Calculated properties

FeCr2O8 in C2/m by r²SCAN+U → maximum atomic magnetic moment μ_max 3.44 μ_B, saturation magnetization 0.00 T, magnetic energy difference ΔE = E_other − EFM (lowest-energy other order) -10 meV per magnetic atom
Lu₄In₂O₉ in C2/m, no. 12 by HSE06 hybrid DFT → calculated bandgap 4.21 eV
NaZnP in P6̄2m, no. 189 by LAK → D_calc 3.72 g/cm^3, E_compound − E_competing phases 138 meV per atom
NaCaBe₂F₇ in Pna2₁, no. 33 by r²SCAN0 → calculated bandgap 11.09 eV
beta1-V₂H by r2SCAN meta-GGA → calculated bandgap 0.00 eV; vs measured: VH0.5 (alloy): band gap = 0 eV (a metal, no gap)
LiLaSnTe in P4/nmm, no. 129 by DFT (PBE) → D_calc 5.98 g/cm^3, E_compound − E_competing phases 46 meV per atom, cohesion energy 3.86 eV per atom, density of states at the Fermi level 0.22 per eV per atom
C₃S₂ in Cmce, no. 64 by HSE06 hybrid DFT → calculated bandgap 2.42 eV
VRuPt in I4₁/amd, no. 141 by r2SCAN meta-GGA → maximum atomic magnetic moment μ_max 0.77 μ_B, saturation magnetization 0.13 T, Fermi-level spin polarization magnitude 40 %, magnetic energy difference ΔE = E_other − EFM (lowest-energy other order) 28 meV per magnetic atom
RbVCl₃ in P6₃/mmc, no. 194, transition: Néel by r²SCAN+U+rVV10 fit to orders → paramagnetic Curie temperature θp by total-energy mapping of magnetic orders -582 K
Rb₂Pt₆Hg in P3̄m1, no. 164 by r2SCAN meta-GGA → E_f 0.15 eV per atom
W₂IrC in P6̄m2, no. 187 by DFT (PBE) → D_calc 18.33 g/cm^3, E_compound − E_competing phases 53 meV per atom, cohesion energy 8.17 eV per atom, density of states at the Fermi level 0.40 per eV per atom
Ba₂C₂S in P4/nmm, no. 129 by r2SCAN meta-GGA → E_f -1.01 eV per atom